Calculated properties

formula, space group, case, theory, remark, result
NiAl (nickel monoaluminide), Pm-3m, "(211) face, Ni site 1.20 Å under the highest surface atom, stepped slab, 16.3 Å thick, 4.95 × 8.09 Å² cell", r2SCAN meta-GGA, -, net Bader charge -1.72 e; nearest Ni–Al separation 2.376 Å
AlN (aluminium nitride), P63mc, "(01-12) face, wurtzite, 18.3 Å thick slab, stepped cleavage in a 6.21 × 7.96 Å surface cell with a 67° cell angle, N atom 0.27 Å beneath the topmost atom of one of the two surfaces", r2SCAN meta-GGA, may depend on the slab's thickness, net Bader charge -2.31 e; nearest N–Al separation 1.754 Å